We ran r2SCAN on BePt [Pm-3m] and found that its calculated energy band gap is 0.0 eV. We ran r2SCAN on Ga2Si2O7 [P-1] and found that its energy relative to competing phases is 32 meV per atom. We ran r2SCAN+rVV10 on SbCl2F [P-1] and found that its crystal density is 3.63 g/cm3, its energy relative to competing phases is 16 meV per atom and its E_coh is 3.13 eV per atom. When cesium carbonate [P21/c] is calculated with r2SCAN, the maximum zone-center phonon frequency without the nonanalytic correction is 1424 cm-1, the dominant Raman peak position (120–400 cm⁻¹ window) is 124 cm-1, the absolute Raman efficiency of the dominant line in the 120–400 cm⁻¹ window is 23.9 10⁻⁹ per cm and steradian, the differential Raman cross-section per unit volume summed over all non-LO lines between 120 and 400 cm⁻¹ is 60.3 10⁻⁹ per cm and steradian and the fraction of the full spectrum's integrated Raman intensity due to the strongest line from 120 to 400 cm⁻¹ is 14 %. We ran r2SCAN on UFeB2 [Pnma] and found that its V/N is 11 Å^3/atom. When SnBaS2 [P21/c] is calculated with r2SCAN+rVV10, the crystal density is 4.62 g/cm3, the energy relative to competing phases is -15 meV per atom and the E_coh is 4.49 eV per atom. Measurements on it find a density of 4.6298 g/cm³ (monoclinic, X-ray density). We ran r2SCAN+D4 on SbNTeO7 [C2] and found that its crystal density is 4.39 g/cm3 and its energy relative to competing phases is 87 meV per atom. When Ca3YB3O9 [Ama2] is calculated with r2SCAN, the heat of formation is -3.2 eV per atom. When RbSn2F5 [Cm] is calculated with HSE06, the calculated energy band gap is 2.8 eV. We ran vdW-DF3-opt2 on Ca2IBrF2 [P4mm] and found that its crystal density is 4.15 g/cm3 and its energy relative to competing phases is 5 meV per atom. When PtPoI [P42/mmc] is calculated with r2SCAN+rVV10, the V/N is 31 Å^3/atom. When LuAgS2 [R-3m] is calculated with r2SCAN+rVV10, the bulk elastic modulus is 78 GPa. We ran r2SCAN on CeKIO6 [P312] and found that its heat of formation is -1.7 eV per atom. We ran Boltzmann equation in r2SCAN on WGaN3 [Cc] (temperature: 300, grain: 50) and found that its direction-averaged lattice contribution to the thermal conductivity at 300 K from Boltzmann transport theory at the r2SCAN level is 11.51 W/m·K and its r2SCAN lattice thermal conductivity at 300 K for a grain size of 50 nm is 5.1 W/m·K. We ran at 0 K, r2SCAN on TiCaOF4 [Pc] and found that its maximum clamped Pockels coefficient r^S is 43.17 pm/V, its constant-strain n³r normalised by the permittivity along the field for the most favourable direction is 17.87 pm/V and its max. n³r^S is 261.3 pm/V. We ran Boltzmann equation in PET-MAD, on a structure that the potential relaxed and DFT didn't on Li2GeMoN4 [Pmn21] (temperature: 300) and found that its relative coherence contribution to the lattice thermal conductivity at 300 K (BTE, machine-learned potential) is 1 %, its 4-phonon scattering normalised by total scattering for heat-transporting modes at 300 K (phonon Boltzmann equation, MLFF) is 4 % and its thermal-conductivity-weighted median phonon mean free path at 300 K from the BTE with a machine-learning interatomic potential is 72.4 nm.